Ge(111) surface with each topmost Ge atom bonded to one H atom, etch step (*Ge)GeCl3 → *GeCl + GeCl2(g) (GeCl2 leaving; once the site has reacted with 2 HCl), 1.25 nm² cell | r²SCAN+rVV10 | Ge-Cl distance at the transition state (a bond that the reaction forms) 3.45 Å | germanium–chlorine separation in the transition state for the bond that breaks 2.33 Å | scissile Ge–Ge bond length in the transition-state geometry 3.90 Å